Computed values

- trigonal Ti2Cd4O [P-3m1, #164]: r2SCAN meta-GGA modulus of rigidity (G) 35 GPa, modulus of elasticity 91 GPa
- orthorhombic SrMgZn [Pnma, #62]: DFT (PBE) modulus of rigidity (G) 12 GPa, modulus of elasticity 32 GPa
- tetragonal K2HgO2 [I4/mmm, #139]: r2SCAN meta-GGA modulus of rigidity (G) 16 GPa, modulus of elasticity 41 GPa
- monoclinic Na2ZnH4 [P21/m, #11]: r2SCAN meta-GGA modulus of rigidity (G) 9 GPa, modulus of elasticity 23 GPa